With r2SCAN meta-GGA, we obtain for BaMn₂Sn₂ [I4/mmm, no. 139] an ε″ (interband, 3 eV) of 14 and an ε″ (interband, 5 eV) of 7.5. Calculations on TlMnInBr6 [P-31c] with r2SCAN+U+rVV10 yield a ΔE to next VB (same spin) of 0.10 eV. Calculations on NbZn₁₂ [I4/mmm, no. 139] with r2SCAN meta-GGA yield a cell volume per atom of 14 Å³/atom. Calculations on Y₂MnIr₄Ge₃ [P4̄m2, no. 115] with r2SCAN meta-GGA yield a maximum sphere-projected spin moment of 3.53 μB.